DFT results

Calculations on InAu₅ [Cmmm, no. 65] with r²SCAN yield a density of states at the Fermi energy including spin-orbit interaction of 0.31 per eV per atom.
With r²SCAN, we obtain for GaAu₂Ca₈ [Cm, no. 8] a density of states at the Fermi energy including spin-orbit interaction of 0.57 per eV per atom.
With r²SCAN, we obtain for Sn₂Ag₂Sr [I4/mmm, no. 139] a density of states at the Fermi energy including spin-orbit interaction of 0.32 per eV per atom.
With r²SCAN, we obtain for PaMn₄CuS₈ [R3m, no. 160] a density of states at the Fermi energy including spin-orbit interaction of 0.36 per eV per atom.